{"formula": "W5Si3-type Cr5Si3(101)", "case": "non-spin-polarized", "xc": "DFT (r2SCAN)", "surface energy [J/m²]": 2.54}
{"formula": "cubic Co3Fe13", "sg": "Pm-3m, cubic", "xc": "DFT (r2SCAN)", "formation energy [eV per atom]": -0.09}
{"formula": "monoclinic Ga2Zn3Se6", "sg": "C2, monoclinic", "case": "neutral Vac_{Se} center", "xc": "DFT (r2SCAN)", "change of the net moment by a vacancy [μB]": 0.00}
{"formula": "V2WO6", "sg": "P42/mnm", "xc": "DFT (r2SCAN)", "elongation of the equilibrium shape": 1.52, "flatness of the equilibrium shape": 1, "share of the equilibrium shape on its main form of face [%]": 61, "mean surface energy of the equilibrium shape [J/m²]": 1.05, "formation energy of a 5 nm particle [eV per atom]": -2.446, "share of the equilibrium shape on {001} [%]": 4.3}